Simulation summary

According to PBEsol on HSE06 geometries, Zr on Y's site next to interstitial O in cubic Y2O3 (space group Ia-3) (charge 0, spin 1/2, on the Y site with 6 O at a mean 2.28 Å, about C1 symmetry, nucleus: O with 1 Zr at 2.15 Å and 3 Y at 2.22 to 2.34 Å, 2.51 Å from the atom with the most spin) (remark: this charge is never the stable one) has an isotropic ¹⁷O hyperfine coupling a of -3.38 MHz, an axial ¹⁷O hyperfine coupling b (A∥ = a + 2b) of -5.28 MHz, a quadrupole coupling eQVzz/h of ¹⁷O of -1.59 MHz and a net spin on the atom (in its Voronoi cell) of 0.031 electrons.
According to ωB97X-D3(BJ), the transition state of the gas-phase abstraction Rh(EtCp)(CO)2 + CH3 → Rh(cyclo[C(CH2CH2)CHCHCHCH])(CO)2 + CH4 (doublet path) has a C-H distance (breaking bond) of 1.33 Å, a C-H Mayer bond order (breaking bond) of 0.52, a C-H distance (forming bond) of 1.36 Å and a C-H Mayer bond order (forming bond) of 0.55.